DFT results

Task: estimate the HSE06 on r²SCAN geometries result for an In atom (with a share of the trapped electrons; neighbours O at 2.16, 2.18, 2.31 and 2.57 Å; nearest metal Zn at 2.68 Å; 2.62 Å from the defect) at an O vacancy holding one H (charge -1; as H on metal; the missing O was bonded to 2 In and 2 Zn; nearest metals Zn at 1.8 Å, Zn at 1.9 Å, In at 2.1 Å, In at 2.6 Å and Zn at 3.7 Å) in amorphous mixed oxide of indium, gallium and zinc in the atomic proportions 3:1:1 (remark: such values missed their lab check, which had only other elements; a learned potential made the glass; it may ionize in a larger cell; metals trap two of the electrons, and in HSE06 such forms are almost never as stable as charge +1).
Answer: ¹¹⁵In NQCC (C_Q) -301 MHz and EFG asymmetry parameter η 0.64

Q: What does HSE06 on r²SCAN geometries give for an additional molybdenum atom in the amorphous Hf2Si2O5N2 matrix (q = +3 e, Fermi level in mid-gap, arithmetic mean over the global-minimum sites of the cells) (remark: not checked against measurements; a learned potential made the glass)?
A: The solution energy relative to a free Mo atom is -3.52 eV.

Q: What does r2SCAN meta-GGA give for PdSi [No. 62] (MnP prototype, b < a < c setting, [010] tensile loading, other stresses relaxed to zero)?
A: The bond length d of the most stretched Si–Si pair at a tensile strain of 0% is 2.762 Å, the bond length d of the most stretched Si–Si pair at a tensile strain of 1% is 2.773 Å, the bond length d of the most stretched Si–Si pair at a tensile strain of 2.5% is 2.790 Å, the bond length d of the most stretched Si–Si pair at a tensile strain of 5% is 2.821 Å, the bond length d of the most stretched Si–Si pair at a tensile strain of 7.5% is 2.857 Å and the bond length d of the most stretched Si–Si pair at a tensile strain of 10% is 2.900 Å.

Q: What does HISS give for an O vacancy with added H near the Al2O3/In-terminated InP(001) interface (0.1 Å into the amorphous Al2O3 from interface 1, the upper cation-terminated (001) face of InP against Al2O3) (remark: one site in one model; shallow levels aren't counted; the passivant doesn't stay bonded at the defect; a nearby site is lower; a lower state of another sort isn't counted; includes a wider rearrangement of the stack)?
A: The equilibrium trap charge state with the Fermi level at E_v of InP is 3 e and the equilibrium charge state with E_F at the conduction band edge of InP is 0.00 e.

Q: What does r²SCAN on r²SCAN+rVV10 geometries give for an O atom (in C8H21HfO4; bonded to C and Hf; O-C 1.41 Å, O-Hf 1.94 Å; one of 2 alike) of reacted Hf(OEt)4 (turned into C8H21HfO4 (with H from the slab, on Ru)) on Ru(0001), with a full layer of H in fcc hollows (coverage 0.63 per nm²) (remark: other products may be lower)?
A: The Q_Bader of O (ground state) is -1.20 e, the Bader charge of O with the core hole (hole charge included) is -0.70 e and the core-hole-induced increase in the adsorbate's Bader electron count (overestimates CT) is 0.39.

Task: estimate the r2SCAN meta-GGA result for OZn [No. 186] (wurtzite, uniaxial strain perpendicular to the (0001) plane, in-plane lattice parameters fixed).
Answer: true stress at 1.2% tensile strain 2.56 GPa, true stress at 3% tensile strain 6.57 GPa, true stress at 6% tensile strain 12.8 GPa, true stress at 9% tensile strain 18.5 GPa, true stress at 12% tensile strain 22.8 GPa and true stress at 13.5% tensile strain 23.7 GPa

Q: What does DD-PBE0 on HSE06 geometries give for a Ti–Hf defect pair (TiZr–HfZr) in baddeleyite (O2Zr) (charge state -2, total spin 1, approximate point group C1)?
A: The total spin-up minus spin-down population of the Hf atoms is 0.01 electrons, the total spin-up minus spin-down population of the O atoms is 0.27 electrons, the total spin-up minus spin-down population of the Ti atoms is 1.55 electrons and the total spin-up minus spin-down population of the Zr atoms is 0.16 electrons.

Q: What does transition-state theory on HSE06-D3(BJ)//r²SCAN+rVV10 give for the reaction CH3Cl(g) → CH3* + Cl* (dissociative adsorption) at two neighbouring atoms of a step's edge (bare C and bare C) on H-covered 4H-SiC(0001) with bilayer steps, apart from the reacting sites (surface supercell of 2.62 nm²) (remark: r2SCAN+rVV10 missed its lab check on barriers; a higher saddle may lie on the way; a spin crossing wasn't calculated)?
A: The decadic logarithm of the rate per available site in 1/s, from the gas phase over the barrier, at 1 Torr and 1100 °C is -1.2, the decadic logarithm of the rate per available site in 1/s, from the gas phase over the barrier, at 1 Torr and 1350 °C is -0.5 and the decadic logarithm of the rate per available site in 1/s, from the gas phase over the barrier, at 1 Torr and 1600 °C is 0.1.